Simulation summary

At the DFT-PBEsol level, Hf2V7C6 in P1 shows a DOS near E_F (about ±0.4 eV) of 0.455 states/eV per atom.
According to hybrid DFT (HSE06), Nb8CuNi3Pt12 in R-3m has a DOS near E_F (about ±0.4 eV) of 0.656 states/eV per atom.